compound	symmetry	system	theory	remark	result	experiment
Fe4Sb4Se3S	P1	-	r2SCAN	doubtful	harmonic average of the effective mass of holes over crystal directions 0.986 m_e	-
In2LaNaI6	R3	-	SCAN	-	harmonic average of the effective mass of holes over crystal directions 1.315 m_e	-
AlGaN2	Cm	(100) plane strained biaxially by +1.5%, remaining dimensions unchanged	GLLB-SC	-	harmonic average of the effective mass of holes over crystal directions 0.681 m_e	-
AgKC2	P4_2/mmc	-	r2SCAN	doubtful: two programs disagree under PBEsol	harmonic average of the effective mass of holes over crystal directions 1.969 m_e	-
AlGaMgSe2STe	P1	-	r2SCAN	doubtful	harmonic average of the effective mass of holes over crystal directions 1.062 m_e	-
Zr3Pt4Sb4	I-42m	-	LDA	-	harmonic average of the effective mass of holes over crystal directions 0.480 m_e	-
Mg5TeSe4	Immm	-	mTASK	-	harmonic average of the effective mass of holes over crystal directions 0.470 m_e	-
SnLi2GeO4	Cm	-	SCAN+rVV10	doubtful	harmonic average of the effective mass of holes over crystal directions 1.232 m_e	-
C6H6I2N2O	P-1	-	r²SCAN+D3(BJ)-ATM	doubtful	harmonic average of the effective mass of holes over crystal directions 4.312 m_e	-
PtHfSr2O6	C2/m	20 GPa	r2SCAN	doubtful	harmonic average of the effective mass of holes over crystal directions 2.979 m_e	-
cadmium silicon phosphide chalcopyrite	-	under uniaxial strain of -0.8% in the [110] direction	PBEsol	-	harmonic average of the effective mass of holes over crystal directions 0.265 m_e; strain energy Es 0.442 meV/atom; uniaxial stress (+ tensile, − compressive) -0.849 GPa	unstrained CdSiP2 (chalcopyrite, I-42d): hole mass 0.7 m_e
MnC18N5H16O4	P-1	-	r2SCAN	doubtful	harmonic average of the effective mass of holes over crystal directions 1.432 m_e	-
PbSrBa2S4	P2/m	-	HSE06	doubtful	harmonic average of the effective mass of holes over crystal directions 0.584 m_e	-
PbHgMg4Se4Te2	Cm	+3% (010) biaxial strain	SCAN+rVV10	-	harmonic average of the effective mass of holes over crystal directions 0.831 m_e	-
ScK2H5	P4/mmm	-	AK13	doubtful	harmonic average of the effective mass of holes over crystal directions 5.174 m_e	-
AlCr2LaO6	R3	-	PBEsol	not the ground state; doubtful	harmonic average of the effective mass of holes over crystal directions 3.369 m_e	-
BiLaCa2O6	R-3	-	TM	doubtful	harmonic average of the effective mass of holes over crystal directions 3.173 m_e	-
AlInHg2Cl4	Cm	-	AM05	doubtful: it relaxed to a cell whose proportions differ from the given one's by over 8%	harmonic average of the effective mass of holes over crystal directions 0.268 m_e	-
C4F6	R-3m	at 4.5 GPa	HSE06+D3	doubtful	harmonic average of the effective mass of holes over crystal directions 4.852 m_e	-
lithium barium orthosilicate	I-42m	-2% (100) biaxial strain	r²SCAN+rVV10	doubtful	harmonic average of the effective mass of holes over crystal directions 1.178 m_e	-
LaGaB2O6	R-3	-	HSE06	doubtful	harmonic average of the effective mass of holes over crystal directions 2.970 m_e	-
BP	P63/mmc	-	r²SCAN+rVV10	-	harmonic average of the effective mass of holes over crystal directions 0.352 m_e	-
Mo2ZnMgO8	P2	applied [010]–[001] shear of +1.5%	r2SCAN	doubtful	harmonic average of the effective mass of holes over crystal directions 2.389 m_e	-
TiPtS4	P2/m	-	r²SCAN+D3(BJ)	-	harmonic average of the effective mass of holes over crystal directions 0.585 m_e	-
Zn4CdSe3Te2	Cm	+0.8% (001) biaxial strain	r2SCAN	doubtful	harmonic average of the effective mass of holes over crystal directions 0.280 m_e	-
Pb2ZrO6	P-3m1	-	PBEsol	doubtful: the gap is so narrow that the bands may be inverted	harmonic average of the effective mass of holes over crystal directions 2.056 m_e	-
Al5PAs3Sb	C222	C2-type order, 40% pairs of dissimilar atoms	AK13	-	harmonic average of the effective mass of holes over crystal directions 0.366 m_e	-
CaF2	Fm-3m	+0.5% uniaxial strain along [111]	TASK	-	harmonic average of the effective mass of holes over crystal directions 2.138 m_e	-
zinc metavanadate	Amm2	-	PBEsol	doubtful	harmonic average of the effective mass of holes over crystal directions 1.659 m_e	-
AuS2Cl	C222_1	under uniaxial strain of +1% in the [100] direction	PBEsol+D3	-	harmonic average of the effective mass of holes over crystal directions 1.565 m_e	-
SrPbCr2O8	I-4m2	-	SCAN+rVV10	-	harmonic average of the effective mass of holes over crystal directions 1.986 m_e	-
Ge3SeTe2	P3m1	-	rev-vdW-DF2	-	harmonic average of the effective mass of holes over crystal directions 0.201 m_e; modulus of rigidity (Hill average) 26.88 GPa; VRH Young's modulus 65.40 GPa; single-crystal elastic constant C11 97.00 GPa; single-crystal elastic constant C12 20.50 GPa	-